Calculated properties

Crystal & Symmetry & Case & Method & Remark & Result \\
\hline
hexagonal La2O3 & P-3m1 & Br migration by the interstitial mechanism, path: the lowest for long-range travel within one plane, charge -1 & DFT (r2SCAN) & not checked against measurements & diffusion barrier 1.04 eV; ΔV_m (> 0 if the migration barrier rises under compression) 3.4 Å3; rate of change of the diffusion barrier with equibiaxial tensile strain in the (001) plane 138 meV/%; min. dE_m/dε over orientations (uniaxial stress ∥ [100], tensile ε > 0) -61 meV/%; max. dE_m/dε over orientations (uniaxial stress ∥ [100], tensile ε > 0) 177 meV/% \\
NH2 adsorbed on hydroxylated tetragonal SrTiO3(001), SrO-terminated, with 3.3 OH bridging two Sr and 3.3 lattice OH per nm² & - & molecular adsorption, coverage 0.83 nm⁻² & r2SCAN+rVV10 & the real surface's reconstruction is left out; the surface is metastable, as it has a lower form & shortest adsorbate–surface N–Sr distance 2.69 Å; shortest donor-H-to-acceptor distance in N-H···O hydrogen bonds from the adsorbate 1.97 Å; largest N-H bond length change upon adsorption 0.007 Å \\
amorphous indium gallium oxide with an atomic In:Ga ratio of 2:1 & - & In atom (with a share of the trapped electrons; neighbours O at 2.09, 2.23, 2.31 and 2.49 Å; nearest metal Ga at 3.34 Å; 3.39 Å from the defect) at interstitial H (charge -1; as a hydroxyl; nearest metals Ga at 2.6 Å, In at 2.7 Å, In at 2.7 Å, In at 2.8 Å and Ga at 3.0 Å) & DFT (r2SCAN) & not checked against measurements; a learned potential made the glass; it may ionize in a larger cell; metals trap two of the electrons, and in HSE06 such forms are almost never as stable as charge +1; without the cell's charged background, about 0.2 eV higher per unit of positive charge; with the core hole its sign may differ & In 1s binding energy shift in the initial-state approximation, relative to the In mean in the pristine film 0.41 eV; In 1s BE shift (initial state only, same atom, defective minus pristine) 0.37 eV \\
chlorine incorporated in place of oxygen in an amorphous oxide of In, Ga and Zn in the atomic ratio 5:1:6 & - & O site with d(O–Ga) = 1.87 Å and d(O–Zn) = 2.02, 2.10, 2.14 Å in the defect-free cell & DD-PBE0 & a learned potential made the glass; not checked against measurements; one site in one model; one of its charges may have a lower form; may include the glass's own relaxation; includes a lasting rearrangement of the glass & (+1/-1) charge transition level below the CBM -0.75 eV \\
perovskite CaTiO3 with 1 K for Ca and 1 Nb for Ti in 8 formula units & - & one quasi-random cell, stress-free, space group P1, pseudocubic axes a ≤ b ≤ c & DFT (PBEsol) & not checked against measurements; the perovskite cell's tilts and polarity may come from its cation order; the cell is polar, so this may be a frozen ferroelectric's response; includes local shifts around the defects & ionic polarization calculated from formal charges 14.0 μC/cm² \\
hexagonal InN (P63mc) with O substituting for 6.25% of the N atoms (2.0×10²¹ cm⁻³) & - & host at its undoped r2SCAN lattice constants, with an ordered array of neutral impurities & DFT (r2SCAN) & not checked against measurements & spin–orbit coupling (SOC) contribution to the Fermi level position above the conduction band bottom for rigid-band filling of the pure host to the same electron density -0.002 eV \\
rutile SnO2 & P42/mnm & Zn on Sn's site, charge +1, spin 3/2, about Cs symmetry, nucleus: Sn with 6 O at 2.01 to 2.15 Å, 2.15 Å from the atom with the most spin, mean of 2 alike & PBEsol on HSE06 geometries & a lower, rearranged state exists; not a gapped ground state in this method & Voronoi atomic spin population ρ -0.006 electrons \\
amorphous In-Zn oxide (In:Zn = 1:5) & - & H atom (neighbours Zn at 1.67 Å (which has 3 O), In at 2.22 Å (4 O); nearest O at 2.82 and 2.96 Å) at an O vacancy holding one H (charge 0; as H on metal; the missing O was bonded to 2 In and 1 Zn; nearest metals Zn at 2.0 Å, In at 2.1 Å, In at 2.6 Å, Zn at 2.8 Å and Zn at 3.0 Å) & HSE06 on r2SCAN geometries & a learned potential made the glass; it may ionize in a larger cell; this form is never the stable one in HSE06 & local s spin magnetization inside the PAW sphere 0.033 electrons \\
bilayer of GaSe-type Ga2SSe (Se-Ga-Ga-S from the bottom) on ZrS2 sliding from AbC AbbA to AbC BccB stacking & - & sites labeled bottom to top, uppercase for anions and lowercase for cations, strained to the same lattice parameter & rev-vdW-DF2 & not checked against measurements & lattice constant 3.676 Å; change in the potential step ΔV = V(vacuum above) − V(vacuum below) -31.6 mV; switchable P_2D (half the absolute change in vertical dipole per area) 0.140 pC/m \\
the gas-phase dissociative electron attachment e⁻ + HfCl4(AsH3) → HfCl3(AsH3)⁻ + Cl & - & - & CCSD(T)//ωB97X-D3(BJ) & not checked against measurements; a ground state's spin is unsure & thermodynamic threshold energy at 0 K 3.96 eV \\
monoclinic Ga2O3 & - & V_Ga–In_Ga center, charge -2, spin 1/2, on the Ga site with 4 O at a mean 1.84 Å and the Ga site with 6 O at a mean 2.00 Å, about Cs symmetry, nucleus: Ga with 6 O at 1.91 to 2.11 Å, 1.97 Å from the atom with the most spin, mean of 2 alike & r2SCAN on HSE06 geometries & - & C_Q(⁶⁹Ga) 11.5 MHz; Voronoi atomic spin population ρ -0.008 electrons \\
the aqueous cleavage of the Si-N bond of SiF3-NHSiH3 (a cluster model of silicon nitride) by F⁻ & - & 2 further explicit waters, etchant at 1 mol/L, associative path & r2SCAN-D4/SMD//B3LYP-D4 & this method missed its lab check & reactant-complex free energy at 25 °C, referenced to the free reactants 9.5 kJ/mol; relative Gibbs energy of TS1 (Si-F formation, 25 °C, separated reactants taken as zero) 10.9 kJ/mol; relative free energy ΔG of the adduct IM1 at 25 °C (separated reactants taken as zero) -50.1 kJ/mol; ΔG(separated reactants → adduct Int2) at 25 °C -15.6 kJ/mol; G(TS3, 2 H transfers) − ΣG(isolated reactants) at 25 °C -14.8 kJ/mol; Gibbs free energy change for forming the third intermediate (adduct) from the isolated reactants at 25 °C -68.5 kJ/mol \\
Si3H8(a) → SiH3SiHSiH3(a) + H(a) on Si-terminated TaSi2(10-12) predosed to a coverage of 7.9 Br atoms/nm² & - & simulation cell of 1.53 nm² in the surface plane & r2SCAN+rVV10//rev-vdW-DF2 & the same calculation in rev-vdW-DF2 missed its lab check on clean surfaces' barriers; the layer has a lower arrangement that the search missed; the surface itself rearranges; the layer rearranges into a higher form than its reference, and a lower one may exist; may include a further rebuilding of the surface; only an estimate, as no saddle converged; it binds differently on the clean surface & ΔE_TS relative to the clean surface (gas-phase reference for both) 2.31 eV \\
a 4-atom Al cluster on bare CoSi2(111), ending in a Si-Co-Si trilayer & - & lowest form found, unreacted with the surface & r2SCAN+rVV10 & this method missed its lab check; the flat form isn't level & E_b = [n E_adatom/slab − E_cluster/slab − (n − 1) E_slab]/n -0.47 eV; energy to remove one atom from the cluster as an isolated adatom -0.07 eV; E_form per atom (vs. bulk metal) -0.56 eV; mean adsorption energy per atom relative to free atoms (positive = exothermic) 4.30 eV; splitting energy into 2-atom + 2-atom adsorbed clusters 1.13 eV \\
amorphous gallium zinc oxide with an atomic Ga:Zn ratio of 5:1 & - & O atom (bonded to 2 Ga and 1 Zn at 1.85 to 1.99 Å), non-defective cell, melt-quench realization 6 & r2SCAN with semicore states & such values missed their lab check; a learned potential made the glass & ¹⁷O quadrupolar coupling constant C_Q 5.02 MHz \\
w-AlN & - & H_i–Mg_Al center, M_tot = 1 μ_B at q = -1, M_tot = 0 μ_B at q = -2 & hybrid DFT (HSE06) & one charge is never the lowest (negative U); the pair isn't bound at some charges; such barriers missed their lab check, and real ones can be far lower & classical electron capture barrier at charge -1 from the configuration coordinate diagram 0.22 eV; ΔE_b for e⁻ capture (Marcus), initial charge state -1 0.33 eV; classical barrier to hole trapping by the defect in charge state -2, from configuration-coordinate curves 1.10 eV; Marcus hole-capture barrier, q = -2 0.42 eV \\
clean (0001) face of Al2O3 in the alpha phase & - & surface Al atom (bonded to 5 O; 1.5 Å below the adsorbate-free surface's top heavy atom; one of 2 alike) beside reacted WCl6 (split into Cl5OW (with O from the slab, on Al) and Cl (on Al)), adsorbate coverage of 0.73 per nm² & PBEsol ΔSCF on r2SCAN+rVV10 geometries & its lab check passed, but had no case like this; other products may be lower & ΔBE(Al 2p3/2) vs. the substrate peak 0.01 eV \\
bixbyite In2O3 & - & Rh_In, charge +2, spin 1, on the In site with 6 O at a mean 2.18 Å, about Ci symmetry, nucleus: O with 1 Rh at 2.02 Å and 3 In at 2.22 to 2.28 Å, 2.02 Å from the atom with the most spin, mean of 2 alike & r2SCAN on HSE06 geometries & in a test radical the isotropic part was over 25% off the all-electron value & ¹⁷O A_iso -1.24 MHz; anisotropic part b of the ¹⁷O hyperfine interaction (A∥ = a_iso + 2b) -2.53 MHz \\
HfC & Fm-3m & dissolved Co, rich limits set by the pure elements or spontaneous vacancies, ignoring other compounds & DFT (r2SCAN) & this method missed its lab check; this route is in doubt & Q (V_Hf mechanism, equilibrium, Hf-rich, from the most stable site) 12.27 eV; equilibrium E_a for C-vacancy-assisted diffusion from the ground-state site, Hf-rich 2.56 eV; equilibrium E_a for Hf-vacancy-assisted diffusion from the ground-state site, C-rich 9.47 eV; Q (V_C mechanism, equilibrium, C-rich, from the most stable site) 5.53 eV \\
gas-phase protolysis Pt(CH3)(NH2)(cod) + NH3 → Pt(NH2)2(cod) + CH4 & - & cod: 1,5-cyclooctadiene & ωB97M-V//ωB97X-D3(BJ) & - & Eckart tunneling correction factor for the highest transition state at 100 °C 17; Eckart tunneling correction factor for the highest transition state at 200 °C 3.9; Eckart tunneling correction factor for the highest transition state at 300 °C 2.4; Eckart tunneling correction factor for the highest transition state at 400 °C 1.8 \\
monoclinic HfO2 & P21/c & C on O's site next to interstitial Cu, charge -1, on the O site with 4 Hf at 2.14 to 2.25 Å, atom: Hf with 6 O at 2.10 to 2.38 Å, 1 C at 2.16 Å and 1 Cu at 2.57 Å, 2.2 Å from the defect & HSE06 ΔSCF on r2SCAN geometries & such values missed their lab check, which had only other elements; the frozen core may make Hf's shifts 10 to 20% too large & Hf 4f core-level binding energy shift from the defect-free crystal -1.25 eV \\
the aqueous cleavage of the Ti-O bond of Ti(OH)3-OTi(OH)3 (a cluster model of TiO2) by H3PO4 & - & 2 further explicit waters, etchant at 1 mol/L, a path on which the metal first binds the new group & PBE0-D3(BJ)/SMD//B3LYP-D4 & this method missed its lab check; includes the metal's uptake of water; the metal may hold too few waters; forms with a further bridge, which can be much lower, were left out & reactant-complex free energy at 25 °C, referenced to the free reactants -18.4 kJ/mol; relative Gibbs energy of TS1 (Ti-O formation, 25 °C, separated reactants taken as zero) -13.3 kJ/mol; intermediate free energy referenced to the free reactants (bond not yet broken, entering group other than water bonded to the metal, 25 °C) -37.8 kJ/mol; ΔG of TS2 vs. separated reactants (Ti–O cleavage, 25 °C) 18.1 kJ/mol; ΔG_PC relative to isolated reactants (T = 25 °C) -8.2 kJ/mol \\
monoclinic ZrO2 & P21/c & Ge_Zr–Ge_Zr center, most favourable atomic arrangement for each defect charge & DFT (r2SCAN) & not checked against measurements & (0/-2) charge transition level above the VBM 3.00 eV; pressure coefficient of ε(0/-2) − E_V 32 meV/GPa; pressure coefficient of E_C − ε(0/-2) -31 meV/GPa \\
B-doped rutile TiO2 (3 B on Ti sites and 1 on interstitial sites per 12 f.u.) & - & most stable configuration found, cell and ions fully relaxed, P1 symmetry, ideal rutile axes (a ≤ b) & DFT (PBEsol) & not checked against measurements; the rutile cell is partly reconstructed; the rutile cell can't hold a distortion that may lower it; undoped rutile TiO2 comes out much too soft; includes local shifts around the defects & mean Ti polar displacement ⟨u_a⟩ 0.017 Å; mean Ti polar displacement ⟨u_b⟩ 0.003 Å; mean Ti polar displacement along the c axis 0.030 Å \\